First-principles data

1. WMoSi4 (P2): DFT (PBEsol) lattice parameter a 4.579 Å, b-axis length 6.588 Å, unit-cell edge length c 7.925 Å
2. HfTiO₄ (P2₁/c): DFT (PBE) lattice parameter a 5.657 Å, b-axis length 4.778 Å, unit-cell edge length c 5.675 Å, ρ 6.852 g/cm³, mean nearest-neighbour (NN) spacing 1.986 Å, lattice angle β of the conventional cell 113.5 deg; vs observed: HfTiO4 (Pbcn): density 7.21 g/cm³
3. InGa₆AlN₈ (P4̄2m): DFT (PBE) lattice parameter a 4.595 Å, unit-cell edge length c 9.172 Å
4. In₃GaN₄ (P3m1), Sn dopant on a Ga site, 1 out of 4: DFT (PBEsol) lattice parameter a 3.474 Å, unit-cell edge length c 11.31 Å, avg. dopant–NN distance (4 neighbors) 2.140 Å, volume change per atom 2.143 %
5. PdTeSe (P3m1), P substituting for Se, 1 in 9: DFT-LDA lattice parameter a 3.868 Å, unit-cell edge length c 4.800 Å, avg. dopant–NN distance (3 neighbors) 2.453 Å, volume change per atom -1.173 %
6. NaCuAs (P63/mmc): r2SCAN meta-GGA lattice parameter a 4.002 Å, unit-cell edge length c 8.801 Å
7. Mo₂S₃Se (P2₁/m): r2SCAN+D3(BJ) lattice parameter a 5.541 Å, b-axis length 3.201 Å, unit-cell edge length c 12.55 Å, ρ 5.476 g/cm³, mean nearest-neighbour (NN) spacing 2.419 Å, lattice angle β of the conventional cell 90.45 deg
8. BaSrTiHfO6 (I-4): DFT (PBEsol) lattice parameter a 5.681 Å, unit-cell edge length c 8.071 Å, ρ 6.979 g/cm³, mean nearest-neighbour (NN) spacing 2.130 Å, minimum nearest-neighbour distance 1.967 Å